Computed values

According to rSCAN, BaRh2AsP (I4mm) has a density of states N(E) averaged over approximately EF ± 0.2 eV of 0.683 states/eV per atom.